DFT results

formula & space group & theory & electron effective mass m* [mₑ] \\
\hline
CsLiH4N2 & Pm & r2SCAN & 0.48 \\